Calculated properties

When an O atom (bonded to C and Si, and to Si of the surface; O-C 1.44 Å, O-Si 1.92 Å, O-surface Si 1.75 Å) of intact adsorbed Si(nPr)(OMe)3 on dried amorphous SiO2, with strained, exposed Si and 1.4 free OH per nm² (coverage 0.69 per nm²) is calculated with r²SCAN ΔSCF on r²SCAN+rVV10 geometries (remark: not checked against measurements; one small patch, and a learned potential made the glass; the surface is metastable, as it has a lower form), the core-level O 1s binding-energy shift (relative to O bonded to C and Si in gaseous Si(nPr)(OMe)3) is 1.58 eV, the initial-state part of the O 1s shift (relative to O bonded to C and Si in gaseous Si(nPr)(OMe)3) is 2.60 eV and the final-state (screening) part of the O 1s shift (relative to O bonded to C and Si in gaseous Si(nPr)(OMe)3) is -1.02 eV. We ran r²SCAN ΔSCF on HSE06 geometries on an O atom (bonded to 2 Si at 1.61 to 1.65 Å with an angle of 138°; 2.4 Å from the defect's centre; 0.3 Å into the amorphous SiO2 from the interface) at an O vacancy with added H (charge 0; spin moment 1 μB; 1.1 Å into the Si from the interface) in a stack of SiO2 on Si(001) (model 2) (remark: atoms' shifts narrowly missed their lab check; one small model of the interface; the mean of any spin-split line; the passivant doesn't stay bonded at the defect) and found that its O 1s core-level shift relative to the same atom in the defect-free structure is -0.08 eV. We ran PBEsol ΔSCF on r²SCAN geometries on N on Se's site next to O on Se's site in 2H-WSe2 (P63/mmc) (2H polytype, at the measured lattice, charge -1, atom: O with 3 W at 2.09 Å and 1 N at 2.40 Å, part of the defect) (remark: such values missed their lab check) and found that its O 1s XPS chemical shift vs. O on the Se site (q = 0) is -0.73 eV. We ran r²SCAN ΔSCF on an O<sub>i</sub>-O<sub>i</sub> pair in monoclinic hafnium(IV) oxide (charge +2, atom: O with 2 O at 1.47 to 1.51 Å and 2 Hf at 2.29 to 2.54 Å, part of the defect) (remark: such values missed their lab check; less sure, as charge may have moved towards the hole) and found that its O 1s binding energy minus its site-averaged value in the defect-free lattice is 5.17 eV and its ΔE<sub>B</sub>(O 1s) due to final-state effects (vs. site-averaged O in the pristine host) is -0.73 eV. We ran HSE06 ΔSCF on r²SCAN geometries on a Hf<sub>Ti</sub> center in antiferrodistortive strontium titanium trioxide (charge 0, atom: O with 1 Ti at 1.93 Å, 1 Hf at 2.03 Å and 4 Sr at 2.65 to 2.95 Å, 2.0 Å from the defect) (remark: such values missed their lab check) and found that its O 1s BE shift referenced to the same crystallographic site in the pristine host is 0.13 eV and its O 1s binding energy minus its site-averaged value in the defect-free lattice is 0.14 eV. We ran PBEsol ΔSCF on r²SCAN+rVV10 geometries on an O atom (in CH3O3S; bonded to S; accepting an H bond from O; one of 2 alike) of the adsorbed product of the step OH* + MeSO3H → O3SMe* + H2O on hydroxylated MgO(111) substrate with 13.1 × 10¹⁴ bridging OH groups/cm² (at a coverage of 1.09/nm²) (remark: not checked against measurements; the product may have lower forms) and found that its O 1s binding energy shift relative to O bonded to S in gas-phase methanesulfonic acid is -3.25 eV. When an O atom (of a hydroxyl; neighbours In at 2.27 Å (which has 6 O), In at 2.27 Å (5 O), In at 2.40 Å (5 O); H at 0.987 Å; 0.99 Å from the defect) at an O vacancy holding two H (charge +2; as one H on metal and a hydroxyl; the missing O was bonded to 3 In; nearest metals In at 1.9 Å, In at 2.1 Å, In at 2.3 Å, In at 3.1 Å and Ga at 3.3 Å) in amorphous indium gallium zinc oxide with an atomic ratio of In:Ga:Zn = 2:1:1 is calculated with HSE06 ΔSCF on r²SCAN geometries (remark: a learned potential made the glass; without the cell's charged background, about 0.2 eV higher per unit of positive charge), the oxygen 1s core-level binding energy minus its mean value in the film without defects is 1.53 eV. When an O atom (bonded to 1 Si at 1.64 Å and 2 Hf at 2.12 to 2.31 Å; 2.6 Å from the defect's centre; 0.2 Å into the amorphous SiO2 from the interface) at interstitial H (charge -1; 0.5 Å into the amorphous SiO2 from the interface) in a stack of amorphous HfO<sub>2</sub> on an amorphous SiO<sub>2</sub> substrate is calculated with HSE06 ΔSCF (remark: atoms' shifts narrowly missed their lab check; one small model of the interface; includes a wider rearrangement of the stack; includes this model's interface dipole), the ΔE<sub>B</sub>(O 1s) referenced to the average line position inside the a-HfO<sub>2</sub> layer without the defect is 0.70 eV. When an O atom (in C2F3O2; bonded to C, and to Zr of the surface) of reacted CF3COOH (split into C2F3O2 (on Zr) and H (on O)) on hydroxylated m-ZrO<sub>2</sub>(-111) at a bridging OH coverage of 4.5 nm⁻² (at a coverage of 0.75/nm²) is calculated with PBEsol ΔSCF on r²SCAN+rVV10 geometries (remark: not checked against measurements; other products may be lower), the ΔBE(O 1s) vs. O bonded to C in CF<sub>3</sub>COOH(g) is -2.39 eV. When Zn on La's site in hexagonal La2O3 (P-3m1) (charge -1, atom: O with 1 Zn at 2.14 Å and 4 La at 2.32 to 3.22 Å, 2.1 Å from the defect) is calculated with PBEsol ΔSCF on r²SCAN geometries (remark: such values missed their lab check), the O 1s BE shift referenced to the same crystallographic site in the pristine host is 0.00 eV and the O 1s binding energy minus its site-averaged value in the defect-free lattice is 0.13 eV. When a random atom in amorphous InGaZnO4 (cooled at 3 K/ps) (defect-free) is calculated with LAK ΔSCF on r²SCAN geometries (remark: not checked against measurements; a learned potential made the glass), the O 1s BE shift vs. the defect-free film's O mean (average of 56 sites) is 0.04 eV, the O 1s core-level shift (CLS) from the mean O 1s BE of the defect-free film, minimum across 56 sites is -0.85 eV, the maximum ΔE<sub>B</sub>(O 1s) over 56 sites, referenced to the mean for O in the defect-free film is 0.99 eV, the 1-sigma scatter of the oxygen 1s core-electron binding energy shift (ΔCEBE) across 56 sites is 0.43 eV, the O 1s core-level binding energy shift relative to the O average in the defect-free film, averaged over the 7 sites bonded to 2 Ga and 1 Zn is 0.29 eV and the O 1s core-level binding energy shift relative to the O average in the defect-free film, averaged over the 3 sites bonded to 1 Ga and 2 Zn is -0.33 eV. When an O atom (neighbours Ga at 1.86 Å (which has 4 O), Ga at 1.92 Å (5 O), In at 2.08 Å (6 O); 2.45 Å from the defect) at interstitial H (charge -1; as H on metal; nearest metals Zn at 1.7 Å, Ga at 1.9 Å, Ga at 2.5 Å, Ga at 2.8 Å and Zn at 3.1 Å) in amorphous In-Ga-Zn oxide (In:Ga:Zn = 1:2:1) is calculated with HSE06 ΔSCF on r²SCAN geometries (remark: not checked against measurements; a learned potential made the glass; usually not the lowest form at this charge; includes a lasting rearrangement of the glass; without the cell's charged background, about 0.2 eV higher per unit of positive charge), the oxygen 1s core-level binding energy minus its mean value in the film without defects is -0.30 eV.